First-principles data

With HSE06 on r2SCAN geometries, we obtain for an O atom (of a hydroxyl; neighbours Ga at 1.88 Å (which has 4 O), Zn at 2.05 Å (5 O), Zn at 2.24 Å (5 O); H at 1.010 Å; 1.01 Å from the defect) at interstitial H (charge +1; as a hydroxyl; nearest metals Zn at 2.3 Å, Ga at 2.4 Å, Ga at 2.7 Å, Zn at 2.8 Å and Zn at 3.2 Å) in amorphous In-Ga-Zn-O (In:Ga:Zn = 1:1:4) (remark: such values missed their lab check; a learned potential made the glass; includes a lasting rearrangement of the glass; the sign means little, as η is near 1) a ¹⁷O quadrupolar coupling constant C_Q of -4.55 MHz and a quadrupolar asymmetry of 0.93.
With r2SCAN + Boltzmann transport with a constant mean free path, we obtain for orthorhombic Cu4Zr3Si4 in Immm (r2SCAN-relaxed structure, a < b < c) (remark: this method missed its lab check) an effective carrier density derived from the magnitude of the averaged Hall coefficient at 295 K of 2.45 ×10²² cm⁻³ and a μ_Hall/ℓ (T = 295 K, MFP ℓ in nm) of 1.40 cm²/Vs.
Calculations on the reaction Te (adatom) + Si (top layer) → Te (top layer) + Si (adatom) (an adatom's exchange into the top layer) on clean Si(001)-2×1, strained by −3.0% in its plane (2.22 nm² cell) with RPBE//r2SCAN+rVV10 (remark: not checked against measurements) yield a reaction energy (negative = exothermic) of 0.96 eV and a reaction energy to the product at the most stable site found of 0.45 eV.
Calculations on an isolated pair of neutral H and Sb atoms (lowest electronic state found, relative to the separate atoms) with scalar-relativistic Hartree-Fock (remark: not checked against measurements) yield an interaction energy at a separation of 0.05 Å of 9521.8 eV, an interaction energy at a separation of 0.07 Å of 5944.3 eV, an interaction energy at a separation of 0.1 Å of 3452.3 eV, an interaction energy at a separation of 0.125 Å of 2387.1 eV, an interaction energy at a separation of 0.15 Å of 1741.4 eV and an interaction energy at a separation of 0.2 Å of 1039.2 eV.
Calculations on the reaction GaCl3 → GaCl2* + Cl* at a full inhibitor layer of butanethiol (bound by BuSH → C4H9S* + ½ H2; 5.9 per nm²), less one molecule per cell, on bare Mo(110) (1.54 nm² cell, gas at 10 Pa) with transition-state theory on r2SCAN+rVV10 (remark: not checked against measurements; from a constrained structure, not a true saddle; other bonds change too; the inhibitors move aside, over an unknown barrier; the top may be a constrained point on the way into the layer; with estimated vibrations) yield a log10 of the site-normalised net rate (s⁻¹) at 150 °C, parallel reactions not considered of 4.1, a log10 of the site-normalised net rate (s⁻¹) at 250 °C, parallel reactions not considered of 3.6 and a log10 of the site-normalised net rate (s⁻¹) at 350 °C, parallel reactions not considered of 3.1.
With HSE06 (partly with r2SCAN force constants) + T-matrix and Boltzmann transport, we obtain for interstitial Ni in zinc-blende GaAs in F-43m (neutral) (remark: the same calculation in r2SCAN missed its lab check) a defect density required to reduce the lattice thermal conductivity by 10% at room temperature of 1e+19 per cm³ and a defect density required to reduce the lattice thermal conductivity by 50% at room temperature of 1.8e+20 per cm³.
Calculations on the reaction InFI⁺(g) → InI(g) + F⁺(g) with ωB97M-V//ωB97X-D3(BJ) (remark: not checked against measurements) yield a ΔE_diss(0 K) of 12.30 eV.
With RPBE//rev-vdW-DF2, we obtain for the reaction SiH2(CH3)2* → SiH(CH3)2* + H* on Cu(111) (remark: the reactant is unbound in this method, so this means little) an activation energy (Ea) relative to the adsorbed reactant state of 0.12 eV.
With HSE06 on r2SCAN geometries, we obtain for an O atom (bonded to 1 Ga and 2 Zn at 1.85 to 1.95 Å) in amorphous In-Ga-Zn-O (In:Ga:Zn = 5:1:3) (defect-free quenched configuration #1) (remark: such values missed their lab check; a learned potential made the glass) a ¹⁷O quadrupolar coupling constant C_Q of 4.32 MHz.
Calculations on the reaction Hf(OtBu)4 → C16H35HfO4* + H* (by C-H scission; Hf(OtBu)4 = tetrakis(tert-butoxo)hafnium) at a full inhibitor layer of acetic acid (bound by AcOH → C2H3O2* + ½ H2; 7.6 per nm²), less one molecule per cell, on clean (0001) surface of ruthenium (1.57 nm² supercell, gas pressure 10 Pa) with transition-state theory on optB88-vdW//r2SCAN+rVV10 (remark: not checked against measurements; assumes that the H is carried off; with estimated vibrations) yield a log10 of the site-normalised net rate (s⁻¹) at 150 °C, parallel reactions not considered of -18.3, a log10 of the site-normalised net rate (s⁻¹) at 250 °C, parallel reactions not considered of -16.0 and a log10 of the site-normalised net rate (s⁻¹) at 350 °C, parallel reactions not considered of -14.3.
Calculations on the gas-phase addition MoO2Cl2 + BCl3 → MoO(BCl2O)Cl3 with ωB97X-D3(BJ) yield a transition-state entropy at 298 K and 1 bar (relative to the separated reactants, singlet path) of -183.6 J/(mol K) and a zero-point contribution to the transition-state enthalpy (relative to the separated reactants, singlet path) of 4.2 kJ/mol.
Calculations on rutile TiO2 with 1 Ti replaced by Hf in a supercell of 8 formula units ((110) thin film, +2% in-plane biaxial strain, C2/m structure, parent rutile axes a ≤ b) with PBEsol on r2SCAN+rVV10 geometries (remark: not checked against measurements; for one orientation of the dopants; its symmetry isn't settled) yield an avg. Ti Born effective charge (BEC, aa component) of 5.70 e, a site-averaged b-axis Born effective charge of titanium of 5.70 e, a mean Born effective charge Z*cc of Ti of 7.12 e, an avg. Hf Born effective charge (BEC, aa component) of 5.84 e, a site-averaged b-axis Born effective charge of hafnium of 5.84 e and a mean Born effective charge Z*cc of Hf of 7.04 e.
With r2SCAN+rVV10, we obtain for a free-standing (10-10) film of 6 cation layers cut from wurtzite (P63mc) GaN (in-plane lattice relaxed, with areas as cut, bare) (remark: not checked against measurements) a lower principal in-plane strain from the bulk's lattice (positive if tensile) of 0.28 %, a higher principal in-plane strain from the bulk's lattice (positive if tensile) of 0.69 % and an energy gained by relaxing the in-plane lattice of 0.8 meV per cation.
Calculations on the dissociation step [MgF(H2O)5]⁺ = [MgF(OH)(H2O)4] + H⁺ (aqueous) with ωB97M-V/SMD//B3LYP-D4 with 12 explicit outer waters (remark: this method missed its lab check; the method's mean absolute error on like measurements is 1.6 log units) yield a −log₁₀ Ka (T = 25 °C) of 9.6 and a ΔG° of reaction at 25 °C of 54.7 kJ mol⁻¹.
With r2SCAN+rVV10//rev-vdW-DF2, we obtain for CH2* on Al-terminated Al3Ti(110) (remark: the same calculation in rev-vdW-DF2 missed its lab check) a formation energy w.r.t. CH4(g) + H2(g) of 0.89 eV.
With r2SCAN-D4//ωB97X-D3(BJ), we obtain for gaseous RuI2(CO) (name: carbonyldiiodoruthenium) (remark: not checked against measurements; a ground state's spin is unsure) an ionization energy (adiabatic) of 8.48 eV.
Calculations on an isolated pair of neutral P and Te atoms (lowest electronic state found, relative to the separate atoms) with scalar-relativistic ωB97M-V (remark: not checked against measurements) yield an interaction energy at a separation of 2 Å of -2.259 eV and an interaction energy at a separation of 2.2 Å of -3.024 eV.
Calculations on gaseous AlF2(thf) (name: difluoro(tetrahydrofuran)aluminium) with ωB97M-V//ωB97X-D3(BJ) (remark: not checked against measurements) yield an adiabatic electron affinity EA_ad (anion fragments into a weakly bound complex) of 1.37 eV.
Calculations on the reaction C4H10O3P* + H2O → BuPO3H2 + OH* at a full inhibitor layer of butylphosphonic acid (bound by BuPO3H2 → PC4H10O3* + ½ H2; 5.4 per nm²) on clean (110) surface of tungsten (1.48 nm² supercell, gas pressure 10 Pa) with transition-state theory on rev-vdW-DF2//r2SCAN+rVV10 (remark: r2SCAN+rVV10 missed its lab check on layers' densities and losses; other bonds change too; the loss may only thin the layer) yield a log10 of the site-normalised net rate (s⁻¹) at 150 °C, parallel reactions not considered of -11.4, a log10 of the site-normalised net rate (s⁻¹) at 250 °C, parallel reactions not considered of -9.3, a log10 of the site-normalised net rate (s⁻¹) at 350 °C, parallel reactions not considered of -7.8 and a log10 of the site-normalised net rate (s⁻¹) at 450 °C, parallel reactions not considered of -6.7.
Calculations on S_N at the (11-20) prismatic stacking fault in hexagonal aluminum nitride (AlN) in P6_3mc (fault vector 1/2[1-101], defect charge q = +1) with HSE06 on r2SCAN geometries (remark: not checked against measurements) yield an E_seg at the site nearest the fault plane, negative for binding of -0.409 eV.
With r2SCAN+rVV10//rev-vdW-DF2, we obtain for the reaction CH3C(C)O* → CH3CC* + O* on Si-terminated MnP-type RhSi(011) (axes b < a < c) (remark: not checked against measurements) a ΔrE for separately adsorbed species of 0.71 eV.
Calculations on CH4 adsorption on fluorinated rutile-phase SnO2(110) (4.7 F_t and 4.7 F_br per nm²) (molecular adsorption, coverage 0.78 nm⁻²) with HSE06-D3//r2SCAN+rVV10 (remark: not checked against measurements; depends on the slab's thickness) yield an adsorption energy, negative when adsorption is favourable of -0.17 eV.
With transition-state theory on r2SCAN+rVV10, we obtain for the reaction O-H* + RuCpEt(CO)2 → O-Ru(C5H5)(CO)2* + C2H6 (RuCpEt(CO)2 = dicarbonyl(cyclopentadienyl)(ethyl)ruthenium) on β-Si3N4(0001) surface terminated with 6.0 OH nm⁻² and 6.0 NH nm⁻² (1.50 nm² supercell, gas pressure 10 Pa) (remark: this method missed its lab check on sticking probabilities; the slab has a lower form) an Arrhenius activation energy for reaction from the adsorbed state (250 °C) of 1.29 eV, a log10 A (s⁻¹), reaction from the adsorbed state, 250 °C of 12.5, a log k (base 10, k in s⁻¹) for the surface reaction from the adsorbed state at 250 °C of 0.1, a base-10 logarithm of the reverse rate coefficient in s⁻¹ at 250 °C of -4.3 and a log10 of the reactive sticking probability at 250 °C of -11.4.
With ωB97X-D3(BJ), we obtain for gaseous AlMe3(NH3)⁺ (doublet, cation of: amminetrimethylaluminium) a shortest Al–C bond length (central atom to ligand) of 1.931 Å, a longest centre–ligand distance r_max(Al–C) of 2.338 Å, an Al–N distance of 2.021 Å, a C-Al-C bond angle (min.) of 99 deg, a maximum bond angle θ(C-Al-C) of 137 deg and a smallest C–Al–N valence angle of 99 deg.